Calculated properties

Calculations on the (210) surface of Dy2Pd2In (space group P4/mbm) with r²SCAN yield a work function of 3.99 eV.
Calculations on ScInTe3 (space group Cmc21) with r2SCAN+rVV10 yield a holes' least distance to the next band, among the states near their edge of 0.01 eV, a hole mass in the lightest direction of 0.41 mₑ, a hole mass in the heaviest direction of 0.77 mₑ, a distance from the holes' edge to the other spin's of 0.00 eV and a holes' distance to the next band at their edge of 0.05 eV.
Calculations on Ba2Sc2O5 (space group Pbam) with PBEsol, with the gap widened to HSE06's yield an electronic permittivity with the gap widened to HSE06's of 3.9 and a static permittivity with the gap widened to HSE06's of 20.3.
With HSE06+D3, we obtain for MoTeSe (space group P-3m1) a calculated least direct gap of 1.81 eV, a density of 8.04 g/cm³ and an energy above competing phases of 29 meV/atom.